Computed values

[r²SCAN] orthorhombic Sc₄GeS₂ (space group Cmcm, no. 63), dilute P impurity (remark: it replaces Ge): dissolution energy at saturation = 0.04 eV, misfit volume ΔV = -4.1 Å³ per solute atom
[r²SCAN] hexagonal tantalum disilicide, dilute In impurity (remark: it replaces Si): dissolution energy at saturation = 1.63 eV, misfit volume ΔV = 9.5 Å³ per solute atom
[r²SCAN] rock-salt hafnium nitride (space group Fm-3m, no. 225), dilute substitutional Ba impurity at the Hf site (Ba_Hf): dissolution energy at saturation = 3.99 eV, misfit volume ΔV = 14.7 Å³ per solute atom
[r²SCAN] α-molybdenum disilicide, dilute substitutional B impurity at the Si site (B_Si): dissolution energy at saturation = 1.66 eV, misfit volume ΔV = -5.3 Å³ per solute atom
[r²SCAN] hexagonal MoRu₃ (space group P-6m2, no. 187), dilute Al impurity (remark: it replaces Ru): dissolution energy at saturation = 0.64 eV, misfit volume ΔV = 0.6 Å³ per solute atom
[r²SCAN] triclinic ordered TiGe₀.₂₅Si₁.₇₅ (space group P-1, no. 2), dilute Ru impurity (remark: it replaces Si): dissolution energy at saturation = 1.55 eV, misfit volume ΔV = 2.1 Å³ per solute atom
[r²SCAN] rhombohedral SRO (space group R-3c, no. 167), dilute Al impurity (remark: it replaces Ru): dissolution energy at saturation = 0.12 eV, misfit volume ΔV = -6.9 Å³ per solute atom
[r²SCAN] C49 hafnium disilicide (space group Cmcm, no. 63), dilute Rh impurity (remark: it replaces Si): dissolution energy at saturation = 1.06 eV, misfit volume ΔV = 0.7 Å³ per solute atom